Within r2SCAN+rVV10, rhombohedral Ge$_3$Se$_2$I$_2$ in R$\bar{3}$m, no. 166 is found to have a total magnetic moment per atom of 0.00 μB per atom.